r2SCAN molecular dynamics gives one impact of a neutral 50 eV Ar atom on hydroxylated monoclinic HfO2(-111) with 2.3 terminal OH and 2.3 bridging OH per nm², after 4.6 exchanges per nm² of OH for F (incident along the surface normal, aim point 0.1 Å from the topmost Hf, trajectory 1.88 Å from F (0.6 Å above the top) and 0.10 Å from Hf (0.4 Å below the top), T = 0 K, depth measured down from the topmost host atom (negative above)) (remark: the pseudopotentials make the closest collision's repulsion too high; one trajectory, not a mean) a kinetic energy of the projectile (at 26.8 fs) of 12.97 eV, a kinetic energy of the projectile (at 33.7 fs) of 21.32 eV, a kinetic energy of the projectile (at 40.1 fs) of 21.65 eV and a kinetic energy of the projectile (at 46.4 fs) of 21.69 eV.
r2SCAN molecular dynamics gives one impact of a neutral 15 eV Ar atom on H/Si(100)-(2×1) (two H per dimer, one on each atom) (incident along the normal, aimed at a point 0.1 Å from the middle of the widest gap between the top atoms, on a line that passes 1.91 Å from Si 1.2 Å below the top and 0.15 Å from Si 2.5 Å below the top, slab at 0 K, depth below the host's uppermost atom (above it counts as negative)) (remark: one trajectory, not a mean) a kinetic energy of the projectile (at 1.3 fs) of 15.02 eV, a kinetic energy of the projectile (at 8.9 fs) of 14.98 eV, a kinetic energy of the projectile (at 16.6 fs) of 14.83 eV, a kinetic energy of the projectile (at 24.3 fs) of 14.26 eV, a kinetic energy of the projectile (at 32.3 fs) of 12.27 eV and a kinetic energy of the projectile (at 41.5 fs) of 7.30 eV.